We ran PBEsol on Ruddlesden-Popper Ba2ZrO4 in I4/mmm, tetragonal (+1% [100] uniaxial strain) and found that its strain energy is 0.919 meV/atom and its axial stress under uniaxial loading (tensile positive) is 1.941 GPa. When ordered Mg0.5Zn0.5In2O4 in F-43m, cubic (-1.5% [111] uniaxial strain) is calculated with r2SCAN, the strain energy is 1.758 meV/atom and the axial stress under uniaxial loading (tensile positive) is -2.920 GPa. When MgZn2O3 in P3m1, trigonal (under biaxial strain of +2% in the (0001) plane) is calculated with PET-OMAD-S+D3(BJ) (machine-learned potential), the strain energy is 6.928 meV/atom and the avg. in-plane stress (+ = tension) is 4.717 GPa. When dilithium oxide in P4_2/mnm, tetragonal (+3% biaxial strain parallel to (001), zero out-of-plane strain) is calculated with PBEsol, the strain energy is 6.050 meV/atom and the avg. in-plane stress (+ = tension) is 3.929 GPa.